DFT results

Compound & Case & Method & Remark & Result \\
\hline
methylated amorphous SiO2 (a model of SiOCH), with 2.8 Si-CH3 and 1.4 OH per nm², carrying the product of O-H* + Mo(C6H6)2 → O-Mo(C6H6)(C6H6·H)* & reaction Mo(C6H6)(C6H6·H)* + H2 → Mo(C6H6·H)(H2)* + C6H6 (with the co-reactant's H-H bond parted), 1.45 nm² cell, gas at 10 Pa & transition-state theory on HSE06-D3(BJ)//r²SCAN+rVV10 & not checked against measurements; a lower path may exist; one patch of a glass that a learned potential made; the slab may have a lower form & Arrhenius activation energy of the surface reaction starting from the adsorbed state at 250 °C 0.84 eV; log k (base 10, k in s⁻¹) for the surface reaction from the adsorbed state at 250 °C 3.1; log10 of the reactive sticking coefficient at 250 °C -9.5 \\
fully H-covered 4H-SiC(0001) with one adatom on each top Si site & reaction Ru(tmm)(CO)3 → Ru(tmm)(CO)2* + CO (Ru(tmm)(CO)3 = tricarbonyl(trimethylenemethane)ruthenium), cell footprint 0.98 nm², gas pressure set to 10 Pa & transition-state theory on HSE06-D3(BJ)//r²SCAN+rVV10 & r2SCAN+rVV10 missed its lab check on sticking probabilities; on the hexagonally stacked one of this polytype's two terraces & Arrhenius activation energy of the surface reaction starting from the adsorbed state at 250 °C 1.88 eV; log k (base 10, k in s⁻¹) for the surface reaction from the adsorbed state at 250 °C -4.1; base-10 logarithm of the reverse rate coefficient in s⁻¹ at 250 °C 4.8; log10 of the reactive sticking coefficient at 250 °C -17.5 \\
O-MoO2Br* product of O-H* + MoO2Br2 → O-MoO2Br* + HBr on hydroxylated monoclinic ZrO2(-111) with 4.5 bridging OH/nm² & reaction MoO2Br* + H2 → MoHO2* + HBr, cell footprint 1.33 nm², gas pressure set to 10 Pa & transition-state theory on r²SCAN+rVV10 & not checked against measurements; the adsorbed and transition states count from slightly different forms of the surface; the reference surface relaxed to a lower form & Arrhenius activation energy of the surface reaction starting from the adsorbed state at 250 °C 1.61 eV; log₁₀ of the Arrhenius prefactor for the surface reaction starting from the adsorbed state, in s⁻¹, at 250 °C 11.4; log k (base 10, k in s⁻¹) for the surface reaction from the adsorbed state at 250 °C -4.1 \\
hydroxylated wurtzite ZnO(0001), with 5.6 bridging OH per nm² & reaction Ru(tmm)(CO)3 → RuC7H6O3* (in which the surface's O-H bond parts; Ru(tmm)(CO)3 = tricarbonyl(trimethylenemethane)ruthenium) at a full inhibitor layer of (dimethylamino)trimethylsilane (bound by SiMe3(NMe2) + H* → SiC3H9* + C2H7N; 2.8 per nm²), 1.44 nm² cell, gas at 10 Pa & transition-state theory on rev-vdW-DF2//r²SCAN+rVV10 & not checked against measurements; the polar slab has an unscreened field; with estimated vibrations & Arrhenius activation energy of the surface reaction starting from the adsorbed state at 250 °C 1.91 eV; log k (base 10, k in s⁻¹) for the surface reaction from the adsorbed state at 250 °C -5.4; base-10 logarithm of the reverse rate coefficient in s⁻¹ at 250 °C 11.5; log10(forward TOF / s⁻¹) at 250 °C, without the back reaction -16.7 \\
(2×1)-O/Mo(110) with 1/2 ML of O at 3-fold sites & reaction RuCp2 → C10H9Ru* + H* (by C-H scission, on the surface's metal atoms; RuCp2 = bis(cyclopentadienyl)ruthenium), cell footprint 1.12 nm², gas pressure set to 10 Pa & transition-state theory on rev-vdW-DF2//r²SCAN+rVV10 & this method missed its lab check on sticking probabilities & Arrhenius activation energy of the surface reaction starting from the adsorbed state at 250 °C 0.64 eV; log k (base 10, k in s⁻¹) for the surface reaction from the adsorbed state at 250 °C 6.3; base-10 logarithm of the reverse rate coefficient in s⁻¹ at 250 °C 5.5; log10 of the reactive sticking coefficient at 250 °C -4.6 \\
amorphous Al2O3 carrying chemisorbed O-Ru(EtCp)* (from Ru(EtCp)(NC4H4) + O-H*, pyrrole eliminated), 7.2 OH per nm² & reaction Ru(EtCp)* + H2 → RuH(EtCp)* + H* (with that H on an atom that held the fragment), cell footprint 1.11 nm², gas pressure set to 10 Pa & transition-state theory on HSE06-D3(BJ)//r²SCAN+rVV10 & not checked against measurements; one patch of a glass that a learned potential made; the precursor's own reaction is doubtful; the reference surface relaxed to a lower form; the slab has a lower form & Arrhenius activation energy of the surface reaction starting from the adsorbed state at 250 °C 1.00 eV; log k (base 10, k in s⁻¹) for the surface reaction from the adsorbed state at 250 °C 3.5; base-10 logarithm of the reverse rate coefficient in s⁻¹ at 250 °C 12.8; log10(forward TOF / s⁻¹) at 250 °C, without the back reaction -5.0 \\
a-Si3N4 surface bearing 4.3 NH2 groups and 4.3 NH groups per nm² & reaction N-H* + Rh(acac)3 → N-Rh(acac)2* + Hacac (Rh(acac)3 = tris(acetylacetonato)rhodium), cell footprint 2.33 nm², gas pressure set to 10 Pa & transition-state theory on rev-vdW-DF2//r²SCAN+rVV10 & this method missed its lab check on sticking probabilities; a lower path may exist; its edge-sharing tetrahedra may be unusually reactive; one patch of a glass that a learned potential made; the slab has a lower form & Arrhenius activation energy of the surface reaction starting from the adsorbed state at 250 °C 1.56 eV; log k (base 10, k in s⁻¹) for the surface reaction from the adsorbed state at 250 °C -2.7; base-10 logarithm of the reverse rate coefficient in s⁻¹ at 250 °C 7.1; log10 of the reactive sticking coefficient at 250 °C -14.1 \\
disordered RuO2/Ru(0001) with 3.8 OH nm⁻², a stand-in for ruthenium's native oxide & reaction Ru(chd)(CO)3 → RuC9H8O3* (in which its C bonds to the surface's O; Ru(chd)(CO)3 = tricarbonyl(1,3-cyclohexadiene)ruthenium), cell footprint 1.57 nm², gas pressure set to 10 Pa & transition-state theory on optB88-vdW//r²SCAN+rVV10 & r2SCAN+rVV10 missed its lab check on sticking probabilities; a lower, reacted state exists; its electronic state is in doubt; one patch of a glass that a learned potential made & Arrhenius activation energy of the surface reaction starting from the adsorbed state at 250 °C 0.28 eV; log k (base 10, k in s⁻¹) for the surface reaction from the adsorbed state at 250 °C 9.0; base-10 logarithm of the reverse rate coefficient in s⁻¹ at 250 °C 7.3; log10(forward TOF / s⁻¹) at 250 °C, without the back reaction 4.0 \\
0.25 ML O(hcp)/Ru(0001) in the (2×2) phase & reaction [C4H9S]* + HfCl4 → Cl* + [C4H9S]HfCl3 at a full inhibitor layer of butanethiol (bound by BuSH → C4H9S* + ½ H2; 5.7 per nm²), cell footprint 1.76 nm², gas pressure set to 10 Pa & transition-state theory on optB88-vdW//r²SCAN+rVV10 & not checked against measurements; from a constrained structure, not a true saddle; the top may be a constrained point on the way into the layer; with estimated vibrations & Arrhenius activation energy of the surface reaction starting from the adsorbed state at 250 °C 2.74 eV; log k (base 10, k in s⁻¹) for the surface reaction from the adsorbed state at 250 °C -14.3; log10 of the reactive sticking coefficient at 250 °C -27.5 \\
NiAl(110) (clean surface) & reaction MoF6 → MoF5* + F*, cell footprint 0.92 nm², gas pressure set to 10 Pa & transition-state theory on rev-vdW-DF2//r²SCAN+rVV10 & this method missed its lab check on sticking probabilities; a higher saddle may lie on the way; a lower path may exist; other bonds change too; the adsorbed molecule has a nearly broken bond & Arrhenius activation energy of the surface reaction starting from the adsorbed state at 250 °C 0.03 eV; log k (base 10, k in s⁻¹) for the surface reaction from the adsorbed state at 250 °C 12.6 \\
aminated (001) surface of monoclinic HfO2 with bridging NH2 and OH densities of 3.8 and 3.8 nm⁻², respectively & reaction O-H* + Hf(NMe2)4 → O-Hf(NMe2)3* + HNMe2 (Hf(NMe2)4 = tetrakis(dimethylamido)hafnium), cell footprint 1.06 nm², gas pressure set to 10 Pa & transition-state theory on r²SCAN+rVV10 & this method missed its lab check on sticking probabilities; a lower path may exist; crowded by its periodic images; the slab has a lower form & Arrhenius activation energy of the surface reaction starting from the adsorbed state at 250 °C 0.19 eV; log₁₀ of the Arrhenius prefactor for the surface reaction starting from the adsorbed state, in s⁻¹, at 250 °C 14.0; log k (base 10, k in s⁻¹) for the surface reaction from the adsorbed state at 250 °C 12.2; base-10 logarithm of the reverse rate coefficient in s⁻¹ at 250 °C 12.0; log10 of the reactive sticking coefficient at 250 °C 0.0 \\
bare Cu(111) & reaction [C3H3N2]* + Ru(tmm)(CO)3 → [C3H3N2]Ru(tmm)(CO)2* + CO (Ru(tmm)(CO)3 = tricarbonyl(trimethylenemethane)ruthenium) at a full inhibitor layer of imidazole (bound by imidazole → C3H3N2* + ½ H2; 6.1 per nm²), less one molecule per cell,, 1.48 nm² cell, gas at 10 Pa & transition-state theory on optB88-vdW//r²SCAN+rVV10 & not checked against measurements; a higher saddle may lie on the way; a spectator ligand has slipped on or left its metal; an unconfirmed saddle; with estimated vibrations & Arrhenius activation energy of the surface reaction starting from the adsorbed state at 250 °C 2.16 eV; log k (base 10, k in s⁻¹) for the surface reaction from the adsorbed state at 250 °C -8.2; base-10 logarithm of the reverse rate coefficient in s⁻¹ at 250 °C 3.9; log10 of the reactive sticking coefficient at 250 °C -20.0 \\
W-terminated WC(0001), bare & reaction HfCl4 → HfCl3* + Cl* at a full inhibitor layer of aniline (bound by aniline → C6H6N* + ½ H2; 3.4 per nm²), cell footprint 0.88 nm², gas pressure set to 10 Pa & transition-state theory on optB88-vdW//r²SCAN+rVV10 & not checked against measurements; the inhibitors move aside, over an unknown barrier; the layer has a lower form; with estimated vibrations & Arrhenius activation energy of the surface reaction starting from the adsorbed state at 250 °C 1.20 eV; log k (base 10, k in s⁻¹) for the surface reaction from the adsorbed state at 250 °C 1.6; base-10 logarithm of the reverse rate coefficient in s⁻¹ at 250 °C -7.9; log10 of the reactive sticking coefficient at 250 °C -7.4 \\
(2×1)-O/W(110) with 1/2 ML of O at 3-fold sites & reaction Ru(EtCp)2 → C14H17Ru* + H* (by C-H scission, on the surface's metal atoms; Ru(EtCp)2 = bis(ethylcyclopentadienyl)ruthenium) at a full inhibitor layer of butanethiol (bound by BuSH → C4H9S* + ½ H2; 5.3 per nm²), cell footprint 1.70 nm², gas pressure set to 10 Pa & transition-state theory on rev-vdW-DF2//r²SCAN+rVV10 & not checked against measurements; from a constrained structure, not a true saddle; with estimated vibrations & Arrhenius activation energy of the surface reaction starting from the adsorbed state at 250 °C 6.76 eV; log k (base 10, k in s⁻¹) for the surface reaction from the adsorbed state at 250 °C -51.6; log10 of the reactive sticking coefficient at 250 °C -65.8 \\
TiN(100) (clean surface) & reaction [C6H5S]* + Mo(CO)6 → [C6H5S]Mo(CO)5* + CO at a full inhibitor layer of benzenethiol (bound by PhSH → C6H5S* + ½ H2; 2.8 per nm²), less one molecule per cell,, cell footprint 1.78 nm², gas pressure set to 10 Pa & transition-state theory on optB88-vdW//r²SCAN+rVV10 & not checked against measurements; its electronic state is in doubt; with estimated vibrations & Arrhenius activation energy of the surface reaction starting from the adsorbed state at 250 °C 1.35 eV; log k (base 10, k in s⁻¹) for the surface reaction from the adsorbed state at 250 °C 0.0 \\
OH/H-terminated Si0.5Ge0.5(100) (Si-OH and Ge-H on every dimer, alternating from side to side along the row) & reaction O-[C3H9Si]* + HfCl4 → O-HfCl3* + [C3H9Si]Cl at a full inhibitor layer of (dimethylamino)trimethylsilane (bound by SiMe3(NMe2) + H* → SiC3H9* + C2H7N; 3.3 per nm²), cell footprint 1.22 nm², gas pressure set to 10 Pa & transition-state theory on r²SCAN+rVV10 & not checked against measurements; a higher saddle may lie on the way; one random arrangement of the alloy; with estimated vibrations & Arrhenius activation energy of the surface reaction starting from the adsorbed state at 250 °C 2.59 eV; log₁₀ of the Arrhenius prefactor for the surface reaction starting from the adsorbed state, in s⁻¹, at 250 °C 12.2; log k (base 10, k in s⁻¹) for the surface reaction from the adsorbed state at 250 °C -12.7; base-10 logarithm of the reverse rate coefficient in s⁻¹ at 250 °C 7.4; log10 of the reactive sticking coefficient at 250 °C -26.9 \\